Calculated properties

Formula & Case & Functional & Remark & Result \\
\hline
4H-carborundum & sulfur substitutional on silicon (SSi), 4H polytype, charge -1, spin 1/2, on the quasi-cubic site of Si, about Cs symmetry, nucleus: C with 4 Si at 1.88 to 1.90 Å, 5.39 Å from the atom with the most spin, mean of 2 alike & r²SCAN on HSE06 geometries & in a test radical the isotropic part was over 25% off the all-electron value & isotropic ¹³C hyperfine coupling a 10.8 MHz; axial ¹³C hyperfine coupling b (A∥ = a + 2b) 0.74 MHz \\
diamond (carbon) & substitutional ruthenium impurity (RuC), charge -1, spin 1/2, about C3v symmetry, nucleus: C with 3 C at 1.49 to 1.50 Å and 1 Ru at 1.81 Å, 1.81 Å from the atom with the most spin & DD-PBE0 on HSE06 geometries & - & isotropic ¹³C hyperfine coupling a 57.1 MHz; axial ¹³C hyperfine coupling b (A∥ = a + 2b) 27.0 MHz; net spin on the atom (in its Voronoi cell) 0.217 electrons \\